First-principles data

According to EAM (force field), tetragonal NiAl5 (P4/mmm) (remark: without LO-TO splitting) has a top zone-centre optical mode of 292 1/cm.
At the PBEsol level, alpha-Mg (under biaxial strain of +1.5% in the (0001) plane) shows an electron-phonon resistivity at 300 K of 4.1 μΩ·cm. Measurements on unstrained Mg (P63/mmc) find a resistivity of 4.5 μΩ cm (298 K, 99.8% Mg).
According to PET-OMAD-S (machine-learned potential), InBP2 (P3m1) has a ΔH_f of 0.13 eV per atom.
According to r2SCAN+D3(BJ), B3 AlP (under biaxial strain of -1.6% in the (110) plane) has a ΔE vs. the undeformed cell of 6.227 meV atom⁻¹ and an average in-plane stress (σ_xx + σ_yy)/2 (tensile > 0) of -3.109 GPa.
According to WC, tetragonal LuBi2O4Br (P4/mmm) (with the lattice vectors of LuBi2O4Cl) has a computed VBM–CBM gap of 1.12 eV.
According to r2SCAN, orthorhombic LaNi (Cmcm) has a mean density of states in a window of roughly ±0.2 eV centred on E_F of 0.819 states/eV per atom, an avg. Fermi velocity v_F of 4.033 10⁵ m/s, a directionally averaged bare plasma frequency of 4.560 eV and an orientationally averaged ρλ figure of merit of 11.66 10⁻¹⁶ Ω m².
At the PBEsol level, tetragonal B3N2P (I-4m2) (under biaxial strain of -1% in the (100) plane) shows a speed of sound (longitudinal, polycrystalline) of 13.74 km/s, an isotropic aggregate V_S of 8.775 km/s and an elastic-constant Debye temperature T_D of 1468 K.
At the PBEsol level, hexagonal LaCdGe (P6_3mc) shows a volumetric mass density of 7.268 g/cc, a mean nearest-neighbour distance of 2.844 Å, a unit cell dimension a of 4.496 Å, a c of 8.458 Å and a ⟨d_NN⟩ (Cd site, 3-fold coordination) of 2.596 Å.
At the PBEsol level, 3R-CuInO2 shows a computed VBM–CBM gap of 0.39 eV.
At the PBEsol level, hexagonal ordered Hg0.5Zn0.5S (P6_3mc) shows a ΔH_f of -0.46 eV per atom.
At the HSE06 level, wurtzite GaN (P63mc) shows a computed VBM–CBM gap of 3.24 eV. In experiments on GaN (P63mc), the band gap is 3.5 eV (2H, 2 K, gap at Gamma).
According to PBEsol, delafossite AgInO2 (R-3m) (+1.2% biaxial strain in the (0001) plane) has a ΔE vs. the undeformed cell of 2.302 meV atom⁻¹ and an average in-plane stress (σ_xx + σ_yy)/2 (tensile > 0) of 2.226 GPa.
At the optB88-vdW level, cubic V3Si shows a mean density of states in a window of roughly ±0.2 eV centred on E_F of 1.550 states/eV per atom.
According to PBE, rhombohedral Zr3CN (R3m) has a mean density of states in a window of roughly ±0.2 eV centred on E_F of 0.695 states/eV per atom.
According to PET-OMAD-S (machine-learned potential), AlGaP2 (P-4m2) has an isotropic aggregate V_S of 3.670 km/s and an elastic-constant Debye temperature T_D of 445.8 K.
At the SCAN level, TaAl2B6 (R-3m) (remark: doubtful: it includes the strain energy of another functional's geometry) shows a ΔH_f of -0.23 eV per atom.